When the (100) face of NaNpCO₅ [Pmn2₁, orthorhombic] (7.3 Å slab) is calculated with r2SCAN (remark: doubtful: the cell isn't fully relaxed), the E_vac − EF is 2.8 eV. When the (001) surface of Ir6CoGa5 [Immm] (19.1 Å film) is calculated with PBEsol, the E_vac − EF is 5.1 eV. When the (100) face of BaPtGe₃ [I4mm, tetragonal] (4.6 Å slab) is calculated with BEEF-vdW, the E_vac − EF is 3.8 eV. When the (110) face of Nb₄Ru₅Co [C2/m, monoclinic] (11.9 Å slab) is calculated with HSE06, the E_vac − EF is 4.1 eV.